Computed values

DFT (PBEsol) predicts that the surface step with line direction [010] on the (100) plane of cubic tungsten (Im-3m, cubic) (unreconstructed, one layer high, from the vicinal (501) surface with terraces 7.9 Å wide, for the W atom with 11 neighbours within 3.28 Å) has an outward displacement from the bulk position normal to the vicinal surface of 0.01 Å, a mean bond-length relaxation (d − d_bulk)/d_bulk of -1.0 % and a centroid of the occupied d-projected DOS with respect to E_F of -2.56 eV.

DFT (PBEsol) gives the surface step with line direction [1-12] on the (110) plane of cubic rhodium (Fm-3m, cubic) (unreconstructed, one layer high, from the vicinal (5 3 -1) surface with terraces 4.4 Å wide, for the Rh atom with 6 neighbours within 3.20 Å) an outward displacement from the bulk position normal to the vicinal surface of -0.16 Å, a mean bond-length relaxation (d − d_bulk)/d_bulk of -2.9 % and a centroid of the occupied d-projected DOS with respect to E_F of -2.22 eV.

DFT (PBEsol) gives the surface step with line direction [001] on the (110) plane of cubic iridium (Fm-3m, cubic) (unreconstructed, one layer high, from the vicinal (430) surface with terraces 9.5 Å wide, mean over the Ir atoms with 7 neighbours within 3.25 Å) an outward displacement from the bulk position normal to the vicinal surface of -0.14 Å, a mean bond-length relaxation (d − d_bulk)/d_bulk of -2.6 % and a centroid of the occupied d-projected DOS with respect to E_F of -3.00 eV.

DFT (PBEsol) gives the open [11-2] step on the (111) surface of cubic nickel (Fm-3m, cubic) (unreconstructed, one layer high, from the vicinal (465) surface with terraces 12.2 Å wide, for the Ni atom with 8 neighbours within 2.94 Å) an outward displacement from the bulk position normal to the vicinal surface of -0.08 Å, a mean bond-length relaxation (d − d_bulk)/d_bulk of -1.2 %, a centroid of the occupied d-projected DOS with respect to E_F of -1.78 eV and an atomic magnetic moment of 0.72 μ_B.

DFT (PBEsol) gives the open step along [11-2] on the (111) surface of NiSi2 (fluorite structure, unreconstructed, terrace ending in a whole Si-Ni-Si layer, one layer high, from the vicinal (375) surface with terraces 9.5 Å wide, second lowest-energy edge termination in PBEsol at midway chemical potentials, whose least coordinated atom is Si with 5 neighbours, stoichiometric, mean over the Si atoms with 6 neighbours within 2.80 Å) an outward displacement from the bulk position normal to the vicinal surface of -0.14 Å and a mean bond-length relaxation (d − d_bulk)/d_bulk of -1.7 %.

DFT (PBEsol) gives the close-packed step with a square microfacet (A-step) on the Ti termination of the (111) surface of cubic titanium nitride (Fm-3m, cubic) (unreconstructed, one layer high, from the vicinal (112) surface with terraces 6.9 Å wide, lowest-energy edge termination in PBEsol at midway chemical potentials, whose least coordinated atom is N with 3 neighbours, with 1.3 more N atoms per period than the crystal and its terraces would have, for the N atom with 3 neighbours within 2.53 Å) an outward displacement from the bulk position normal to the vicinal surface of -0.17 Å and a mean bond-length relaxation (d − d_bulk)/d_bulk of -9.0 %.

r2SCAN meta-GGA predicts that the (0001) facet of hexagonal vanadium aluminum carbide (P6_3/mmc, hexagonal) (MAX-phase structure, 26.2 Å slab, relaxed in the 1×1 cell, cut between atomic planes 2.15 Å apart, with V outermost on one side and Al on the other, on the side cut with V outermost, for the C atom 1.06 Å below the outermost atom) (remark: r2SCAN probably overstates the clean faces' magnetism) has an atomic displacement along the outward surface normal from the bulk-truncated position of 0.02 Å, a lateral displacement relative to the bulk-terminated position of 0.00 Å, a Bader charge of -1.82 e, a d_min(C-V) of 1.974 Å and an atomic magnetic moment of 0.03 μ_B.

DFT (PBEsol) predicts that a kink in the A-type step on the (111) surface of cubic platinum (Fm-3m, cubic) (unreconstructed, from the vicinal (9 7 13) surface with kinks 6.9 Å apart and terraces 9.3 Å wide, for the Pt atom with 7 neighbours within 3.32 Å) has an outward displacement from the bulk position normal to the vicinal surface of -0.19 Å, a mean bond-length relaxation (d − d_bulk)/d_bulk of -2.6 % and a centroid of the occupied d-projected DOS with respect to E_F of -2.64 eV.

r2SCAN meta-GGA predicts that the (10-10) surface of CdSe (P63mc) (wurtzite structure, 18.8 Å slab, relaxed in the 1×1 cell, cut between atomic planes 2.50 Å apart, with Cd and Se outermost on both sides, for the Cd atom 1.34 Å below the outermost atom) has an atomic displacement along the outward surface normal from the bulk-truncated position of 0.12 Å, a lateral displacement relative to the bulk-terminated position of 0.06 Å, a Bader charge of 0.79 e and a d_min(Cd-Se) of 2.63 Å.

r2SCAN meta-GGA predicts that the (101) facet of orthorhombic palladium monosilicide (Pnma, orthorhombic) (MnP-type structure, axes b < a < c, 16.5 Å slab, relaxed in the 1×1 cell, cut between atomic planes 0.85 Å apart, with Si outermost on both sides, for the Si atom 0.23 Å below the outermost atom) has an atomic displacement along the outward surface normal from the bulk-truncated position of 0.01 Å, a lateral displacement relative to the bulk-terminated position of 0.00 Å, a Bader charge of 0.58 e and a d_min(Si-Pd) of 2.434 Å.

r2SCAN meta-GGA gives the (10-11) surface of Bi (R-3m) (A7 structure, 18.7 Å slab, relaxed in the 1×1 cell, cut between atomic planes 2.01 Å apart, for the outermost Bi atom) (remark: may depend on the slab's thickness) an atomic displacement along the outward surface normal from the bulk-truncated position of 0.27 Å, a lateral displacement relative to the bulk-terminated position of 0.56 Å, a Bader charge of -0.02 e and a shortest Bi-Bi interatomic distance of 3.064 Å.

r2SCAN meta-GGA predicts that the (10-14) facet of rhombohedral alumina (R-3c, rhombohedral) (corundum-type structure, 17.8 Å slab, relaxed in the 1×1 cell, a cut that shares one atomic plane's atoms between the two sides, with O outermost on both sides, for the Al atom 0.94 Å below the outermost atom) has an atomic displacement along the outward surface normal from the bulk-truncated position of 0.10 Å, a lateral displacement relative to the bulk-terminated position of 0.12 Å, a Bader charge of 2.50 e and a d_min(Al-O) of 1.726 Å.

r2SCAN meta-GGA predicts that the (11-20) facet of hexagonal titanium (P6_3/mmc, hexagonal) (16.1 Å slab, relaxed in the 1×1 cell, cut between atomic planes 1.47 Å apart, for the Ti atom 1.40 Å below the outermost atom) (remark: a lower magnetic state may have been missed; in r2SCAN the structure is unstable, or nearly so, even before it's strained; r2SCAN probably overstates the clean faces' magnetism) has an atomic displacement along the outward surface normal from the bulk-truncated position of -0.05 Å, a lateral displacement relative to the bulk-terminated position of 0.04 Å and a shortest Ti-Ti interatomic distance of 2.707 Å.

r2SCAN meta-GGA predicts that the (10-11) facet of hexagonal hafnium (P6_3/mmc, hexagonal) (17.0 Å slab, relaxed in the 1×1 cell, cut between atomic planes 2.02 Å apart, for the outermost Hf atom) (remark: r2SCAN probably overstates the clean faces' magnetism) has an atomic displacement along the outward surface normal from the bulk-truncated position of -0.09 Å, a lateral displacement relative to the bulk-terminated position of 0.02 Å, a Bader charge of -0.36 e, a shortest Hf-Hf interatomic distance of 3.04 Å and an atomic magnetic moment of 0.19 μ_B.

r2SCAN+rVV10 gives the (10-10) facet of trigonal hafnium diselenide (P-3m1, trigonal) (1T polytype, 16.2 Å slab, relaxed in the 1×1 cell, cut between atomic planes 1.08 Å apart, with Se outermost on both sides, for the Se atom 2.36 Å below the outermost atom) an atomic displacement along the outward surface normal from the bulk-truncated position of 0.05 Å, a lateral displacement relative to the bulk-terminated position of 0.10 Å, a Bader charge of -1.04 e and a d_min(Se-Hf) of 2.635 Å.

r2SCAN meta-GGA predicts that the (001) surface of TaP (I41md) (NbAs-type structure, 17.1 Å slab, relaxed in the 1×1 cell, cut between atomic planes 1.90 Å apart, with Ta outermost on one side and P on the other, on the side cut with P outermost, for the Ta atom 0.96 Å below the outermost atom) (remark: r2SCAN probably overstates the clean faces' magnetism; the clean faces are a reconstruction, which may need heat to form) has an atomic displacement along the outward surface normal from the bulk-truncated position of 0.02 Å, a lateral displacement relative to the bulk-terminated position of 0.00 Å, a Bader charge of 1.48 e and a d_min(Ta-P) of 2.536 Å.